First-principles data

crystal; symmetry; case; functional; remark; result; experimental value
LiNi₂Zr₂; P4/mbm; -; SevenNet-l3i5 (machine-learned potential); -; compression modulus 117 GPa; -
AlTa₂C MAX phase(10-10); P6₃/mmc; film thickness 5.3 Å; HSEsol+SOC; -; theoretical electronic band gap 0.0 eV; bulk AlTa2C (211 MAX phase, P63/mmc): band gap 0 eV (a metal, no gap)
RuCo₃Rh₂; P-1; -; DFT-PBEsol; -; "theoretical density 11.11 g/cm³; mean nearest-neighbour distance 2.487 Å; Ru–neighbour distance averaged over the 12 closest atoms 2.617 Å"; -
Ti₅Te₄; I4/m; Ga substituting for Ti (Ga_Ti) (12-fold site), on 1 of 15 sublattice sites; GAM; -; average DOS within approximately ±0.4 eV of the Fermi level 0.770 states/eV per atom; -
PdIr₄Sc₅; P4/mmm; -; BEEF-vdW; doubtful; average DOS within approximately ±0.2 eV of the Fermi level 0.288 states/eV per atom; -
HgMnSe₂(11-20); R-3m; film thickness 5.0 Å; PBEsol+DMFT; -; "highest long-lived on-site d-electron moment in the paramagnetic (PM) phase 3.621 Bohr magnetons; max. d-shell μ_inst 3.796 Bohr magnetons"; -
Mg₂BaO₃; Immm; -; DFT-HSE06; -; V/N 13 Å³ per atom; -
Zr3SnN; Cmcm; O substituting for N, 1 in 6; DFT-r2SCAN; -; "lattice constant a 3.498 Å; length of lattice vector b 11.70 Å; lattice parameter c 8.964 Å; average distance from the impurity site to the 6 nearest atoms 2.323 Å; ΔV/V (per-atom volumes) -0.193 %"; -
Cu₂SiS₃(110); Cmc2₁; film thickness 10.9 Å; DFT-PBEsol; -; ionization potential 5.4 eV; -
GaInCdO₄; Cm; F substituting for O (F_O) (next to 2 Cd, 1 Ga and 1 In), on 1 of 16 sublattice sites; DFT-PBEsol; -; energy of substitution -0.7 eV; -
FeF₂; -; (001) film, approx. thickness 10 Å, H instead of the outermost F; HSE12s; -; net spin moment 1.3 μB per atom; -
NbWMo2Co12; Imm2; neutral Co vacancy (site 2 of 6), 32-atom cell; r²SCAN+rVV10; doubtful; "average DOS within approximately ±0.4 eV of the Fermi level 0.688 states/eV per atom; spin polarisation in the vicinity of the Fermi level -6.67 %; total spin moment ms of the cell 11.46 Bohr magnetons; largest atomic spin magnetic moment 1.238 Bohr magnetons"; -
TiSc₄O₄Se₄; C2/m; -; SevenNet-0 (machine-learned potential); -; V/N 17 Å³ per atom; -
CaV2O5; P21/m; -; SCAN; -; "theoretical widest gap in the density of states around EF 1.927 eV; theoretical HOMO-LUMO gap 1.237 eV"; -
WMo4S10; Cm; -; r²SCAN+D3(BJ); -; ΔEf -1.1 eV/atom; -
LuSi₂NbO₈; I-4; Sb substituting for Si (Sb_Si) (site 2 of 2), on 1 of 8 sublattice sites; DFT-HSE06; doubtful: it includes the strain energy of another functional's geometry; energy of substitution 7.1 eV; -
MgNi2Al; P4/mmm; (110) surface, 8.1 Å film; DFT (LDA); -; average DOS within approximately ±0.2 eV of the Fermi level 0.597 states/eV per atom; -
InCd₃ScO₆; R3m; Na substituting for Cd (Na_Cd) (site 2 of 3), on 1 of 12 sublattice sites; DFT-r2SCAN; -; "lattice constant a 3.486 Å; lattice parameter c 45.76 Å; average distance from the impurity site to the 4 nearest atoms 2.230 Å; ΔV/V (per-atom volumes) -0.269 %"; -
WNb₂Si₃C₆; P3m1; neutral Nb-on-W antisite (Nb_W), supercell size: 48 atoms, reference: pure elements; r²SCAN+SOC; doubtful: it includes the strain energy of another functional's geometry; E_form -1.2 eV; -
CuNaCsP; P2₁/m; Si substituting for P (Si_P), on 1 of 8 sublattice sites; r²SCANh; -; "theoretical HOMO-LUMO gap 0.775 eV; total spin moment ms of the cell 1 Bohr magnetons; largest atomic spin magnetic moment 0.182 Bohr magnetons"; -
Ga₃NiLa₄; Pmm2; Y substituting for La (Y_La) (9-fold site), on 1 of 16 sublattice sites; SevenNet-0 (machine-learned potential); -; energy of substitution 0.0 eV; -
CuBSTe; I2₁2₁2₁; -; DFT-HSE06; -; "G_Hill 44.60 GPa; VRH-averaged elastic modulus E 113.3 GPa; Poisson's ratio from the Hill-averaged bulk and shear moduli 0.270; polycrystalline longitudinal sound velocity 5.079 km/s; transverse sound velocity vt of the polycrystalline aggregate 2.851 km/s; Debye temperature derived from elastic moduli 362.4 K"; -
InAgIrMg; F-43m; -; DFT-r2SCAN; -; ΔEf -0.2 eV/atom; -
NbHf₂CN₂; I4mm; -; r²SCAN+SOC; -; average DOS within approximately ±0.2 eV of the Fermi level 0.291 states/eV per atom; -
GaAuNiPt; P4mm; -; DFT-PBEsol; -; V/N 14 Å³ per atom; -
RuBaO₃; Imma; -; DFT-r2SCAN; doubtful: it includes the strain energy of another functional's geometry; ΔEf -2.1 eV/atom; -
Al₂CuMo; P4/mmm; neutral Mo-on-Cu antisite (Mo_Cu), periodic cell with 32 atoms; DFT-r2SCAN; -; "average DOS within approximately ±0.4 eV of the Fermi level 0.439 states/eV per atom; spin polarisation in the vicinity of the Fermi level 21.11 %; largest atomic spin magnetic moment 0.624 Bohr magnetons"; -
PbBa₂F₆(001); Immm; film thickness 6.4 Å; vdW-DF; -; ionization potential 5.1 eV; -
rutile RuO₂; -; -; DFT-PBEsol; -; compression modulus 285 GPa; bulk modulus 270 GPa
Au₉Ti; C2/m; neutral missing Au atom (v_Au) (site 1 of 5), periodic cell with 30 atoms; DFT-PBEsol; -; average DOS within approximately ±0.4 eV of the Fermi level 0.467 states/eV per atom; -
ordered Ta₀.₅Nb₀.₅WCo₄; P3m1; neutral missing Co atom (v_Co) (site 1 of 4), supercell size: 36 atoms, reference: pure elements; DFT-PBEsol; doubtful: the cells may be in different spin or electronic states, so their differences needn't come from the stated change; E_form 2.3 eV; -
Ga₄AgBa₂Ge₃; P-4m2; -; DFT (LDA); -; average DOS within approximately ±0.4 eV of the Fermi level 0.359 states/eV per atom; -